Calculated properties

compound	case	method	remark	result
CF$_{4}$(a) → CF$_{3}$(a) + F(a) on the Pt(111) facet	-	optB88-vdW//rev-vdW-DF2	not checked against measurements	reaction energy (each species adsorbed separately) 0.40 eV
W substituting for Al at the Σ3 (112)[1$\bar{1}$0] symmetric tilt grain boundary in L1_2 Al$_{3}$Sc	substituting for Al 2.8 Å from the boundary plane, one solute atom per 1.64 nm²	r2SCAN	not checked against measurements	segregation energy from a substitutional site in bulk Al3Sc (negative if bound) -0.16 eV